Q: What does ωB97M-V/SMD//B3LYP-D4 give for the second transition state in the aqueous cleavage of the Si-B bond of SiH2(OH)-BH3⁻ (a cluster model of boron-doped silicon) by acid hydrolysis with H3O⁺ (3 further explicit waters, etchant at 1 mol/L, direct path with no adduct; at this point: Si-O forms and Si-B breaks)?
A: The Wiberg bond index of the Si–B bond to the leaving group is 0.27, the IAO partial charge of the central Si is 1.25 e, the IAO-derived partial atomic charge on the B being displaced is -0.33 e and the Wiberg bond index (WBI) for the incipient Si–O bond is 0.14.

Task: estimate the ωB97M-V/SMD//B3LYP-D4 result for the first transition state in the aqueous cleavage of the Si-B bond of SiH2(OH)-BH3⁻ (a cluster model of boron-doped silicon) by NH2O⁻ (3 further explicit waters, etchant at 1 mol/L, direct path with no adduct; at this point: H transfer) (remark: continuum solvation is poor at so high a charge).
Answer: Wiberg bond index of the Si–B bond to the leaving group 0.61, IAO partial charge of the central Si 1.11 e and IAO-derived partial atomic charge on the B being displaced -0.66 e